Ba₂PtNiSb₂ [P6̄m2] by PBEsol+SOC => net magnetic moment μ 0.04 μB/atom